We ran HSE06 on orthorhombic Al$_{2}$SSe$_{2}$ [Imm2, #44] and found that its theoretical energy gap is 3.3 eV.
When the (100) monoclinic KLiZnTe$_{2}$ surface [C2/m, #12] (12.0 Å film) is calculated with r²SCAN, the theoretical energy gap is 2.0 eV.
We ran HSE06 on the (010) orthorhombic VGaO$_{3}$ surface [Cmcm, #63] (12.1 Å film) (remark: not the ground state; doubtful: the cells may be in different spin or electronic states, so their differences needn't come from the stated change) and found that its theoretical energy gap is 2.9 eV.
When a (110) slab of HfPtNiIn (about 9 Å thick, with Cd for the outermost In) is calculated with rMS-RPBEl, the theoretical energy gap is 0.0 eV.